Computed values

[SevenNet-l3i5+D3(BJ) (machine-learned potential)] monoclinic ordered Hf0.5Ti0.5O2 (001) surface (space group P2_1, No. 4), 15.2 Å film: surface energy = 2.7 J/m2
[SCC-DFTB (tight binding)] 4H-Ag (10-10) surface (space group P6_3/mmc, No. 194), 7.4 Å film: surface energy = 1.1 J/m2; vs measured: Ag (Fm-3m): mean surface energy = 1.1 J/m² (at the melting point)
[PET-OMat-S (machine-learned potential)] PbSi3C4 (space group P3m1), (11-20) surface, 8.1 Å film: surface energy = 1.0 J/m2
[PET-OMat-S (machine-learned potential)] monoclinic InGaPAs (010) surface (space group Pm, No. 6), 6.1 Å film: surface energy = 0.6 J/m2
[MACE-MPA-0 (machine-learned potential)] monoclinic Ga2O3 (001) surface, 16.8 Å film: surface energy = 0.9 J/m2
[r2SCAN+rVV10+SOC] hexagonal Na3Bi (0001) surface (space group P6_3/mmc, No. 194), 14.0 Å film (remark: doubtful: it includes the strain energy of another functional's geometry): surface energy = 0.4 J/m2
[PET-OMAD-S (machine-learned potential)] tetragonal Ru2ZnSi (110) surface (space group P4/mmm, No. 123), 6.2 Å film: surface energy = 2.0 J/m2
[MACE-MPA-0 (machine-learned potential)] tetragonal ScBS3 (100) surface (space group I-4m2, No. 119), 3.4 Å film: surface energy = 0.4 J/m2
[DFT-r2SCAN] AcN (space group P63mc), (10-10) surface, 7.3 Å film: surface energy = 0.8 J/m2
[DFT-PBEsol] Sr2N (space group R-3m), (11-20) surface, 5.7 Å film: surface energy = 0.7 J/m2
[DFT-PBEsol] SrAs (space group P-62m), (10-10) surface, 21.4 Å film: surface energy = 0.9 J/m2
[DFT-PBE] rhombohedral Ge3C (11-20) surface (space group R3m, No. 160), 3.6 Å film (remark: doubtful: it includes the strain energy of another functional's geometry): surface energy = 0.4 J/m2